According to DFT (r2SCAN), tetragonal F4 Hg1 Rb2 in I4/mmm, No. 139 (remark: or more) has an effective hole mass mh* along the direction of largest mass of 50 m_0.